DFT results

r2SCAN gives La4Ag3O4S4 (space group I-42m) a La-site Vzz of 8.91 ×10²¹ V/m², an EFG asymmetry (La) of 0.11, an absolute value of eQV_zz/h at the lanthanum nucleus of 44.4 MHz, a highest nuclear quadrupole resonance frequency of lanthanum of 9.50 MHz, a S-site Vzz of -5.82 ×10²¹ V/m² and an EFG asymmetry (S) of 0.18.
r2SCAN predicts that VMo5Al2 (space group P-4m2) has a V-site Vzz of 2.45 ×10²¹ V/m², an EFG asymmetry (V) of 0.00, an absolute value of eQV_zz/h at the vanadium nucleus of 3.08 MHz, a highest nuclear quadrupole resonance frequency of vanadium of 0.661 MHz, an Al-site Vzz of 0.29 ×10²¹ V/m² and an EFG asymmetry (Al) of 0.81.